Calculated properties

LC-ωPBE-D3(BJ)/SMD//B3LYP-D4 predicts that the aqueous cleavage of the Ti-N bond of Ti(OOH)(OH)2-NHTi(OH)3 (a cluster model of titanium nitride in peroxide) by H2O2 (keeping its O-O bond) (3 further explicit waters, etchant at 1 mol/L, a path on which the metal first binds the new group) (remark: this method missed its lab check; in ωB97M-V/SMD it lies below a neighboring minimum, so is no barrier from that side; includes the metal's uptake of water; the metal may hold too few waters; forms with a further bridge, which can be much lower, were left out) has a TS2 free energy referenced to the free reactants (H-transfer step, T = 25 °C) of 2.4 kJ/mol.